{"formula": "Si: the Si(001) surface with 2 Ge and 3 H added, structure 4d82d3", "xc": "DFT (r2SCAN)", "E − E_start [eV]": -0.77}